Calculated properties

According to r2SCAN, Ni$_{12}$Mn$_{3}$Si (P4/mmm, #123) has a B$_{0}$ of 197 GPa.
According to r2SCAN, Ag$_{4}$La$_{3}$Si$_{4}$ (Immm, #71) has a B$_{0}$ of 87 GPa.
At the r2SCAN+U level, perovskite RbMnF3 (Pm-3m) shows a B$_{0}$ of 69 GPa. In experiments on it, the bulk modulus is 67.5 GPa (single crystal, 300 K, from measured elastic constants, sound velocity).
At the r2SCAN+U level, RuCrY$_{2}$O$_{7}$ (Imma, #74) shows a B$_{0}$ of 194 GPa.
According to r2SCAN, Al$_{12}$Ru$_{4}$Dy$_{3}$ (P6$_{3}$/mmc, #194) has a B$_{0}$ of 132 GPa.
According to r2SCAN, In$_{3}$P$_{2}$O$_{8}$ (I-43d, #220) has a B$_{0}$ of 74 GPa.
At the r2SCAN level, Ca4GeP (P4/mmm) shows a B$_{0}$ of 43 GPa.
At the r2SCAN level, ZnCa$_{2}$Ge$_{3}$ (P6$_{3}$/mmc, #194) shows a B$_{0}$ of 56 GPa.
At the r2SCAN level, GaRh$_{2}$Mg$_{8}$ (C2/m, #12) shows a B$_{0}$ of 61 GPa.
According to r2SCAN, Al$_{3}$NiY$_{3}$Si$_{2}$ (P-62m, #189) has a B$_{0}$ of 98 GPa.
According to r2SCAN, Ag4InP10 (R3m) has a B$_{0}$ of 68 GPa.
At the r2SCAN level, SnIn$_{2}$Ni$_{3}$ (P6/mmm, #191) shows a B$_{0}$ of 122 GPa.
At the r2SCAN level, TbLiO$_{2}$ (Pnma, #62) shows a B$_{0}$ of 127 GPa.
According to r2SCAN+rVV10, C$_{10}$H$_{6}$N$_{2}$S$_{2}$ (C2/c, #15) has a B$_{0}$ of 14 GPa.
According to r2SCAN, Cu$_{3}$PdY$_{2}$Ge$_{4}$ (P-4m2, #115) has a B$_{0}$ of 112 GPa.
At the r2SCAN+rVV10 level, terbium tritelluride (TbTe$_{3}$) (Cmcm, #63) shows a B$_{0}$ of 47 GPa.